1. Tl2Ag2HgF6 (space group C2/m, #12): r²SCAN shifted to the HSE06 gap onset of direct absorption at 1 per μm 3.48 eV, calculated onset above band gap 0.23 eV, onset of direct absorption at 10 per μm 3.56 eV, direct absorption at 589 nm 0.00 per μm, efficiency of an ideal solar cell 0.5 μm thick by direct absorption 1.2 %